Calculated properties

r2SCAN gives Sc6Rh5Al7 (P63/mcm) a Re εr at 633 nm wavelength of -5.5 and an Im(ε) at 633 nm of 17.
r2SCAN gives the Mg-Ag-Zn compound MgAg₉Zn₂ (P4/mmm) a 450 nm reflectance of 69 %, a 550 nm reflectance of 82 %, a 633 nm reflectance of 92 % and a 650 nm reflectance of 93 %.
r2SCAN gives the Sr-Au-In compound Sr₃Au₃In₈ (Immm) a formation energy per atom of -0.53 eV per atom.
r2SCAN gives the Pd-Pt-Sn compound Pd₁₂Pt₆Sn (R-3) a maximum ρλ over the transport axes of 12.4 ×10⁻¹⁶ Ω m² and a spin polarization of the current of 7 %.